{"compound": "Ag₃ZnIn₂", "space_group": "P4/mmm, no. 123", "method": "DFT (LDA)", "electronic density of states near the Fermi level (within about 0.2 eV) [states/eV per atom]": 0.272}
{"compound": "La₂Ni₃Ge", "space_group": "P6̄m2, no. 187", "system": "ε_biax = -0.5% in the (0001) plane", "method": "DFT (r2SCAN)", "mean atomic volume [Å³ per atom]": 20.0}
{"compound": "Ba2LaTaO6", "space_group": "I4/m", "method": "DD-r2SCANH", "calculated lowest direct bandgap [eV]": 6.166}
{"compound": "ordered CdSe₀.₅S₀.₅", "space_group": "P4̄m2, no. 115", "system": "1/1 SL", "method": "DFT-PBEsol", "remark": "doubtful", "lattice thermal conductivity at 300 K, averaged over x, y and z [W m-1 K-1]": 9.735, "isotropic average of the lattice thermal conductivity tensor at 300 K in the absence of isotopic disorder [W m-1 K-1]": 10.05}